First-principles data

Within r2SCAN meta-GGA, an H atom (of a hydroxyl; nearest O at 0.986 and 2.04 Å; its O has In at 2.14 Å (which has 5 O), In at 2.37 Å (6 O), In at 2.43 Å (5 O)) at interstitial H (charge +1; as a hydroxyl; nearest metals In at 2.5 Å, In at 2.6 Å, In at 2.8 Å, In at 2.9 Å and Ga at 3.1 Å) in amorphous In-Ga-Zn oxide (In:Ga:Zn = 2:3:1) (remark: such values missed their lab check, which had only other elements; a learned potential made the glass) is found to have a ²H quadrupole coupling constant C_Q of 0.235 MHz and an asymmetry parameter η of the electric field gradient tensor of 0.04.